formula; case; theory; remark; shortest Rh–Se separation, defect charge +1 [Å]; off-center displacement of Rh (charge state +1) [Å]; shortest Rh–Se separation, defect charge 0 [Å]; off-center displacement of Rh (charge state 0) [Å]
orthorhombic GeSe; Rh at the Ge position; HSE; this charge state isn't settled; 2.48; 0.99; 2.49; 0.98